GaAlAs2 (P-4m2) with Be on 12.5% of the Ga sites (1.4×10²¹ cm⁻³), ordered alloy, periodic array of neutral dopants, at the undoped r2SCAN lattice | r2SCAN (remark: not checked against measurements) | SOC-induced change in E_VBM − E_F (undoped host, rigid-band approximation, same hole concentration): 0.094 eV
ZnTe (F-43m) with Br on 6.25% of the Te sites (1.1×10²¹ cm⁻³), periodic array of neutral dopants, at the undoped r2SCAN+rVV10 lattice | r2SCAN (remark: not checked against measurements) | spin-orbit-induced change in the band-filling energy E_F − E_c of the undoped host at equivalent rigid-band electron doping: -0.004 eV
SnO2 (space group P42/mnm) with 1.04% of the O atoms replaced by Br (5.7×10²⁰ cm⁻³), periodic array of neutral dopants, at the undoped r2SCAN lattice, site symmetry mm2 | r2SCAN (remark: not checked against measurements; another form is close in energy, and other methods may prefer it) | spin-orbit-induced change in the band-filling energy E_F − E_c of the undoped host at equivalent rigid-band electron doping: -0.001 eV
SiGe (F-43m) with Be on 1.56% of the Si sites (3.7×10²⁰ cm⁻³), ordered alloy, periodic array of neutral dopants, at the undoped r2SCAN lattice | r2SCAN (remark: not checked against measurements) | SOC-induced change in E_VBM − E_F (undoped host, rigid-band approximation, same hole concentration): 0.055 eV
titanium-doped α-Ga2O3 (R-3c), 3.12% Ga-site substitution, 1.3×10²¹ cm⁻³, periodic array of neutral dopants, at the undoped r2SCAN lattice, site symmetry 1 | r2SCAN (remark: not checked against measurements; another form is close in energy, and other methods may prefer it; dopant states pin the Fermi level, so the carrier count is an estimate) | spin-orbit-induced change in the band-filling energy E_F − E_c of the undoped host at equivalent rigid-band electron doping: 0.000 eV
AlSb (F-43m) with Si on 1.56% of the Sb sites (2.7×10²⁰ cm⁻³), periodic array of neutral dopants, at the undoped r2SCAN+rVV10 lattice | r2SCAN (remark: not checked against measurements) | SOC-induced change in E_VBM − E_F (undoped host, rigid-band approximation, same hole concentration): 0.101 eV